Calculated properties

r2SCAN+rVV10 run on CO adsorbed on bare C54-TiSi2(001), coverage 0.64 per nm², intact (remark: the thin slab distorts; the surface is metastable, as it has a lower form) finished: shortest adsorbate–surface C–Ti distance = 2.19 angstrom, shortest adsorbate–surface O–Ti distance = 1.96 angstrom, shortest adsorbate–surface C–Si distance = 1.90 angstrom, largest Δr(C–O) upon adsorption = 0.193 angstrom
r2SCAN+rVV10 run on CF on TiN(111) with surface NH groups at full coverage in the next nitrogen lattice positions, coverage 1.08 × 10¹⁴ cm⁻², molecular state (remark: an idealized termination; at best metastable, as a reacted form is lower in r2SCAN+rVV10; a bond of the surface opens) finished: shortest adsorbate–surface C–Ti distance = 2.12 angstrom, shortest adsorbate–surface C–N distance = 1.28 angstrom, largest Δr(C–F) upon adsorption = 0.101 angstrom